When the NiAl(110)–TiSi2(111) (C49 structure) interface is calculated with r²SCAN+rVV10, the vertical distance across the interface is 1.72 Å.
We ran r²SCAN on a film of ScSi on GaAs(110) and found that its specific interface energy γ_i is -0.38 J/m^2.
When GaSe/PtO2 bilayer is calculated with r²SCAN+rVV10 with HSE06 band edges (remark: this method failed a lab check: barrier for holes), the valence band offset (bottom layer relative to the top layer) is -1.795 eV.
When NiAl(110) [Pm-3m] grown on Bi2In4S9(001) [P2_1/m] is calculated with r²SCAN+rVV10, the minimum distance across the interface d_min is 2.35 Å and the interfacial dipole energy is 0.25 eV.
When I41/amd WB(001) on Pm-3m MgPd(100) is calculated with r²SCAN+rVV10, the work of separation W_sep is 3.83 J/m^2, the minimum distance across the interface d_min is 2.29 Å and the contact potential across the interface is 0.07 eV.
We ran r²SCAN+rVV10 on Fd-3m C(100) on P2/c ZnWO4(110) and found that its work of separation W_sep is 1.60 J/m^2, its minimum distance across the interface d_min is 1.43 Å and its interfacial dipole energy is -0.44 eV.
We ran r²SCAN with HSE06 band edges on ScNiSi on BP(001) (remark: this method failed its lab check) and found that its E_c − E_F at the interface is 1.19 eV and its E_F − E_v at the interface is 0.76 eV.
When a film of MoNi3 on Si(001) is calculated with r²SCAN with HSE06 band edges (remark: this method failed its lab check), the E_c − E_F at the interface is 0.47 eV and the E_F − E_v at the interface is 0.65 eV.